DFT results

When the N-B pair (N(i)–B(Ga)) in hexagonal GaN (charge +2, spin 1/2, about Cs symmetry, nucleus: Ga with 4 N at 1.91 to 2.00 Å, 2.78 Å from the atom with the most spin, mean of 4 alike) is calculated with r²SCAN on HSE06 geometries (remark: the isotropic part lacks core polarization; in a test radical the isotropic part was over 25% off the all-electron value), the gallium-69 contact hyperfine constant is 107 MHz and the ⁶⁹Ga anisotropic hyperfine parameter b (A∥ = a + 2b) is 12.4 MHz.